hybrid DFT (HSE06) gives sanmartinite (ZnWO₄) a calculated smallest direct gap of 4.44 eV and a calculated energy gap including spin-orbit interaction of 4.41 eV.
r²SCAN+rVV10 gives Sb₂Se₂S (space group No. 62) a V/N of 26.4 A^3/atom.
DFT (r2SCAN) predicts that Ti₄Ta₂Ge₅ (space group No. 72) has a ρ of 8.51 g cm⁻³, an energy above the convex hull of competing phases of 46 meV per atom, a cohesion energy of 5.49 eV/atom and a total DOS at the Fermi energy of 0.52 per eV per atom.
r²SCAN+rVV10 predicts that B2 YIn (space group No. 221) has a heat of formation of -0.62 eV/atom.
DFT (r2SCAN) predicts that the (110) surface of Tb5Zn4In (space group P4/mmm) (remark: on (110), N next to Tb, H to Tb and Zn) has a NH₃ dissociation barrier relative to the adsorbed molecule at the r2SCAN level of 0.94 eV, a r2SCAN transition-state energy for NH₃ dissociation of -0.083 eV and an E_FS(NH₃ dissociation, adjacent fragments, r²SCAN) of -1.80 eV.
DFT (r2SCAN) gives PaAl₃ (space group No. 194) a minimum site-exchange energy of two unlike atoms of 2.98 eV.
r²SCAN+U gives perovskite GdVO₃ a calculated smallest direct gap of 0.93 eV.
DFT (r2SCAN) gives ScFe₄Al₈ (space group No. 139) a heat of formation of -0.37 eV/atom.